- Al4AsP3 (space group Amm2): DFT-PBEsol energy of formation -0.53 eV/atom
- GeMgV (space group P4/nmm), at 6 GPa: r2SCAN+SOC volume 15.7 Å³/atom
- Al2GaP3 (space group Imm2): PET-OMat-S+D3(BJ) (machine-learned potential) volume 20.2 Å³/atom
- AsNaSe2 (space group R3m): DFT-r2SCAN mean electron mass 0.17 m_e
- AsBi3S3Te3 (space group Pm), cell parameters taken from Bi3SbS3Te3: MS-B86bl calculated smallest direct gap 0.546 eV
- Ti3GeN2 (space group P63/mmc): optB88-vdW (remark: doubtful: it includes the strain energy of another functional's geometry) energy of formation -1.54 eV/atom
- Ge2Sn3 (space group Imm2), at 1 GPa: DFT-r2SCAN (remark: without LO-TO splitting) top optical phonon 239 cm-1
- Cu2P2Zr (space group P-3m1), under uniaxial strain of +4.5% in the [0001] direction: DFT-r2SCAN density of states within about 0.2 eV of the Fermi level 0.156 states/eV per atom, energy relative to the unstrained cell 18.21 meV/atom, uniaxial stress, positive in tension 8.255 GPa
- BiInO4 (space group P2/c), +3% biaxial strain parallel to (001): DFT-HSE06 volume 13.4 Å³/atom
- CdHg3Se4 (space group R3m), at 0.5 GPa: HISS calculated band gap 0.50 eV
- In3N7Sc4 (space group R3m), under uniaxial strain of -3% in the [0001] direction: DFT-PBEsol (remark: without LO-TO splitting) top optical phonon 630 cm-1
- Ge2SiSn (space group Pmm2): LAK volume 26.2 Å³/atom
- Al3LaZn (space group I-4m2): DFT-r2SCAN density of states within about 0.2 eV of the Fermi level 0.254 states/eV per atom, Drude plasma energy (mean over directions) 3.449 eV, Drude plasma energy (in the basal plane) 3.626 eV, Drude plasma energy (along c) 3.062 eV, resistivity times mean free path, ρλ (mean over directions) 26.56 10⁻¹⁶ Ω m², resistivity times mean free path, ρλ (in the basal plane) 24.84 10⁻¹⁶ Ω m²
- O8PtSSe (space group Cm): PET-OMat-S+D3(BJ) (machine-learned potential) (remark: without LO-TO splitting) top optical phonon 1269 cm-1
- ScSe3Y (space group P21/m): r2SCAN50 calculated smallest direct gap 4.313 eV
- ClFK2 (space group R-3m): TASK mean electron mass 0.55 m_e